First-principles data

Formula, Symmetry, Method, Remark, V/N [Å³/atom]
Zn7MgS5Se3, "P3m1, no. 156", r²SCAN, -, 21.1
PdO2, P-3m1, LDA+U, doubtful: it relaxed to a cell whose proportions differ from the given one's by over 8%, 10.4
Cs3WO3F3, R3, LDA, -, 20.0
LiLaSTe, P3m1, HISS, -, 29.5
Sn2HfBa3O9, "P-3m1, no. 164", SevenNet-l3i5 (machine-learned potential), -, 14.7
InRhRuTi, "F-43m, no. 216", r²SCAN, -, 15.4
Ge3Si2C3, "Fmm2, no. 42", HSE06, -, 13.3
InAl3AsP3, Amm2, PBEsol+SOC, -, 22.2